Si-terminated fluorite-structure NiSi$_2$(111) with 4.0 × 10¹⁴ O atoms/cm², randomly deposited and then annealed (mean over 2 realizations, cleaved with the outermost layer 0.78 Å above the underlying (Ni) layer, in-plane cell area 151 Å²) was studied in r2SCAN meta-GGA, where its average Ni-O bonding distance, added atoms to substrate atoms equals 1.98 angstrom and its average Si-O bonding distance, added atoms to substrate atoms equals 1.67 angstrom.